Calculated properties

## Si(111), with one H on each top Si atom, ordered monolayer of the alkene C10H20 (Si-H* + R-CH=CH2 → Si-CH2CH2R*, R = octyl), 3.91 molecules per nm², 2 per cell
optB88-vdW on rev-vdW-DF2 geometries results
remark: not checked against measurements
monolayer formation energy per molecule from the uncoated substrate and the vapor (negative values favorable): -2.30 eV